MgPd3 (Pm-3m), using the MgPb3 cell parameters by GGA-PBEsol (remark: doubtful) → density of states within about 0.2 eV of the Fermi level 1.270 states/eV per atom, mean Fermi velocity 2.709 10⁵ m/s
Ge2Pt (Pnnm), (001) plane strained biaxially by -1% by r²SCAN → density of states within about 0.2 eV of the Fermi level 0.379 states/eV per atom, energy relative to the unstrained cell 2.485 meV/atom, mean in-plane stress, positive in tension -1.975 GPa
Co6MoNb (P-6m2), under uniaxial strain of -2.25% in the [0001] direction, other dimensions fixed by GGA-PBE (remark: doubtful) → density of states within about 0.2 eV of the Fermi level 0.980 states/eV per atom, largest spin moment on one atom 0.148 μB
N4NbW2Zr (Pmm2), (001) plane strained biaxially by -1.5% by LAK → density of states within about 0.2 eV of the Fermi level 0.223 states/eV per atom
BaNi2P2 (I4/mmm) by GGA-PBEsol → density of states within about 0.2 eV of the Fermi level 0.733 states/eV per atom
AlSi3 (P-6m2) by LDA → density of states within about 0.2 eV of the Fermi level 0.384 states/eV per atom
Mn2Sb (P4/nmm), shear strain of +4.5% between the [001] and [110] directions by GGA-PBE (remark: not the ground state) → density of states within about 0.2 eV of the Fermi level 0.889 states/eV per atom, spin polarisation near the Fermi level -20.18 %, largest spin moment on one atom 2.908 μB [lab value: unstrained Mn2Sb (Cu2Sb type, P4/nmm): ordered moment 3.87 μB (for Mn, site M(II))]
Ge2Si2TiW (C2) by GGA-PBE → density of states within about 0.2 eV of the Fermi level 0.355 states/eV per atom
simple cubic Se (Pm-3m) by PBEsol+SOC → density of states within about 0.2 eV of the Fermi level 0.464 states/eV per atom, mean Fermi velocity 16.20 10⁵ m/s
Co3Mn2Ni3 (Pmm2), shear strain of +2.25% between the [100] and [001] directions by r²SCAN → density of states within about 0.2 eV of the Fermi level 0.720 states/eV per atom, spin polarisation near the Fermi level -32.02 %, largest spin moment on one atom 3.349 μB
Br6OsTl2 (Fm-3m), using the K2OsBr6 cell parameters by LDA → density of states within about 0.2 eV of the Fermi level 0.617 states/eV per atom, spin polarisation near the Fermi level -46.04 %, largest spin moment on one atom 1.248 μB
Bi2CSe (Cm) by GGA-PBE → density of states within about 0.2 eV of the Fermi level 0.113 states/eV per atom